We ran HSE06 on r2SCAN geometries on a Zn atom (bonded to 4 O; 3.85 Å from the defect) at an O vacancy holding one H (charge +1; as H on metal; the missing O was bonded to 2 In and 1 Ga; nearest metals Ga at 1.8 Å, In at 2.0 Å, In at 2.4 Å, Zn at 3.2 Å and Zn at 3.3 Å) in amorphous InGaZnO4 quenched at 3 K/ps (remark: such values missed their lab check; a learned potential made the glass) and found that its quadrupole coupling C_Q of ⁶⁷Zn is -10.0 MHz.

When a Zn atom (bonded to 4 O; 3.97 Å from the defect) at interstitial H (charge +1; as a hydroxyl; nearest metals Zn at 2.2 Å, Zn at 2.3 Å, In at 2.7 Å, In at 2.8 Å and Zn at 2.9 Å) in In-Zn-O in the amorphous phase (In:Zn at. ratio 1:3) is calculated with r2SCAN (remark: such values missed their lab check; a learned potential made the glass), the quadrupole coupling C_Q of ⁶⁷Zn is -14.1 MHz and the field-gradient asymmetry η is 0.45.